{"compound": "Rb3BiO", "space_group": "Cm", "system": "(33-1) slab", "method": "r2SCAN+rVV10", "remark": "may be polar", "surface energy per unit area [J m⁻²]": 0.33}
{"compound": "ordered HfSiTe0.5Se0.5", "space_group": "P4mm", "method": "r2SCAN+rVV10", "shear modulus μ [GPa]": 56, "Young's modulus [GPa]": 130}
{"compound": "GdHf6NbO16", "space_group": "P1", "method": "DFT (r2SCAN)", "shear modulus μ [GPa]": 75, "Young's modulus [GPa]": 195}
{"compound": "KTaW6S14", "space_group": "P-6", "method": "r2SCAN+rVV10", "bulk modulus B0 [GPa]": 37}
{"compound": "La5Bi3", "space_group": "P63/mcm", "system": "(0001) slab", "method": "DFT (r2SCAN)", "remark": "on (0001), next to La", "CH4 dissociation barrier starting from the gas-phase molecule at the r2SCAN level [eV]": 0.76, "activation barrier Ea for CH4(ads) dissociation calculated with the r2SCAN functional [eV]": 0.91, "r2SCAN saddle-point energy for CH4 dissociation [eV]": 0.76}
{"compound": "ordered BeGe0.4Si0.6N2", "space_group": "I-4", "system": "(312) slab", "method": "DFT (r2SCAN)", "remark": "may be polar", "surface energy per unit area [J m⁻²]": 3.57}
{"compound": "PbIr2O6", "space_group": "P-31m", "method": "DFT (r2SCAN)", "volume per atom [A^3/atom]": 13.5}
{"compound": "ZnAl2Se4", "space_group": "I-4", "system": "(100) surface", "method": "r2SCAN+rVV10", "E_vac − E_VBM [eV]": 6.11}
{"compound": "Ge2Si", "space_group": "Imma", "method": "DFT (r2SCAN)", "ΔEf [eV per atom]": 0.01}
{"compound": "siliceous ferrierite (SiO2)", "space_group": "Immm", "method": "hybrid DFT (HSE06)", "calculated VBM–CBM gap [eV]": 7.48, "lab value": "SiO2 (phase not stated): band gap = 9.0 eV (300 K)"}
{"compound": "Ca5Pd24Ag2Tl", "space_group": "Cmmm", "method": "DFT (r2SCAN)", "volume per atom [A^3/atom]": 16.6}
{"compound": "YWB4", "space_group": "Pbam", "method": "HSEsol", "calculated minimum direct band gap [eV]": 0.53, "calculated energy gap including spin-orbit interaction [eV]": 0.37, "calculated density [g/cm3]": 8.45, "energy relative to competing phases [meV atom⁻¹]": -57}